Simulation summary

Within r2SCAN+U, Fe3Li5O10Si2 (space group P-1) is found to have a density of 4.03 g/cm³. Fe2(SO4)2F3 (space group P-1) was studied in r2SCAN+U, where its density equals 2.76 g/cm³. Within GGA-PBE, titanium trichloride (space group P-1) is found to have a density of 2.34 g/cm³, an energy above competing phases of 23 meV/atom, a cohesive energy of 4.04 eV/atom and a states at Fermi level of 0.19 per eV per atom. When TiCl3 (hexagonal) is measured, the density is 2.64 g/cm³ (298 K). When TiCl3 (phase not stated) is measured, the cohesive energy is 3.93 eV per atom (heats of formation). LiVF4 (space group I41md) was studied in r2SCAN+rVV10, where its density equals 3.52 g/cm³, its energy above competing phases equals 11 meV/atom and its cohesive energy equals 4.96 eV/atom.